DFT results

SrYInSnO6 in R3 by PBEsol => effective mass of electrons 0.32 m0
Pb3ZnSTe2Se in Pm by r2SCAN => effective mass of electrons 0.28 m0
ordered Mg0.5Cd0.25Zn0.25O in I-42m by TASK => effective mass of electrons 0.33 m0
BaBSe3 in P1 by r2SCAN => effective mass of electrons 0.99 m0
Zn2GaPN4 in I-4 by optB86b-vdW+U => effective mass of electrons 0.30 m0
SrIn2SnO6 in R-3 by LDA => effective mass of electrons 0.32 m0
Zn4GeSe5 in I4 by PBEsol => effective mass of electrons 0.22 m0
KRbRuS2Cl4 in I-4m2 by r2SCAN+D3(BJ) => effective mass of electrons 1.01 m0
LaLuO3 in Pmn21 by r2SCAN => effective mass of electrons 0.70 m0
Ga2Al4P3Sb3 in P-4m2 by PBEsol => effective mass of electrons 0.13 m0
ordered Na0.5Li0.5SnBr3 in R3 by HSE06 => effective mass of electrons 0.84 m0
ordered Mg0.5Cd0.5SiP2 in I-4 by MS-B86bl => effective mass of electrons 0.39 m0